crystal, symmetry, theory, result
Ni₂CrV₃P₆O₂₄, "P1, no. 1", r²SCAN+U, Vzz(Cr) 0.56 ×10²¹ V/m²; asymmetry parameter η of the Cr EFG tensor 0.39; magnitude of e²qQ/h at the Cr site 2.05 MHz; max. NQR freq. (Cr) 1.05 MHz
AlLi₃N₂, "Ia-3, no. 206", r2SCAN, Vzz(Li) 0.089 ×10²¹ V/m²; asymmetry parameter η of the Li EFG tensor 0.11; magnitude of e²qQ/h at the Li site 0.086 MHz; max. NQR freq. (Li) 0.043 MHz; Vzz(Al) -0.28 ×10²¹ V/m²; asymmetry parameter η of the Al EFG tensor 0.00
GaPt₉Y₃B₂, "P-3m1, no. 164", r2SCAN, Vzz(Ga) -10.2 ×10²¹ V/m²; asymmetry parameter η of the Ga EFG tensor 0.00; magnitude of e²qQ/h at the Ga site 42.0 MHz; max. NQR freq. (Ga) 21.0 MHz; Vzz(B) -0.23 ×10²¹ V/m²; asymmetry parameter η of the B EFG tensor 0.00
La₂CF, "R3m, no. 160", r2SCAN, Vzz(C) 0.36 ×10²¹ V/m²; asymmetry parameter η of the C EFG tensor 0.00; Vzz(F) -0.24 ×10²¹ V/m²; asymmetry parameter η of the F EFG tensor 0.00
Au₆CuPd, "P4/mmm, no. 123", r2SCAN, Vzz(Cu) -0.11 ×10²¹ V/m²; asymmetry parameter η of the Cu EFG tensor 0.00; magnitude of e²qQ/h at the Cu site 0.603 MHz; max. NQR freq. (Cu) 0.301 MHz
AlGa₂Au₄Y, "R-3m, no. 166", r2SCAN, Vzz(Y) 0.82 ×10²¹ V/m²; asymmetry parameter η of the Y EFG tensor 0.00; Vzz(Ga) 10.5 ×10²¹ V/m²; asymmetry parameter η of the Ga EFG tensor 0.00; magnitude of e²qQ/h at the Ga site 43.6 MHz; max. NQR freq. (Ga) 21.8 MHz
IrTi₃O, "I4/mcm, no. 140", r2SCAN, Vzz(O) 0.05 ×10²¹ V/m²; asymmetry parameter η of the O EFG tensor 0.27; magnitude of e²qQ/h at the O site 0.033 MHz; max. NQR freq. (O) 0.010 MHz
ScHfRh, P4/nmm, r2SCAN, Vzz(Sc) 1.24 ×10²¹ V/m²; asymmetry parameter η of the Sc EFG tensor 0.00; magnitude of e²qQ/h at the Sc site 6.59 MHz; max. NQR freq. (Sc) 1.41 MHz; Vzz(Hf) 7.99 ×10²¹ V/m²; asymmetry parameter η of the Hf EFG tensor 0.00